Simulation summary

With r2SCAN+D4, we obtain for a (0001) slab of rhombohedral ZrCl (R-3m, no. 166) a specific surface energy of 0.09 J/m2.

With DFT (r2SCAN), we obtain for a (01-12) slab of rhombohedral SmBi3O6 (R3, no. 146) a specific surface energy of 0.42 J/m2.

With DFT (r2SCAN), we obtain for the (110) surface of BiCu3Se4 (I-42m) a specific surface energy of 0.30 J/m2.

Calculations on the (010) surface of MgAl2S4 (Pnma) with DFT (r2SCAN) yield a specific surface energy of 0.71 J/m2.

Calculations on a (1 0 2) slab of tetragonal CrIr2Zn (P4/mmm, no. 123) with DFT (r2SCAN) yield a specific surface energy of 2.15 J/m2.

With DFT (r2SCAN), we obtain for the (101) surface of HgGe2O5 (P-1) a specific surface energy of 0.75 J/m2.

With DFT (r2SCAN), we obtain for a (2 1 1) slab of tetragonal Ga2GeSe (I-42d, no. 122) a specific surface energy of 0.68 J/m2.

Calculations on a (0 1 3) slab of orthorhombic TaFeGe (Pnma, no. 62) (without spin polarization) with DFT (PBEsol) yield a specific surface energy of 2.42 J/m2.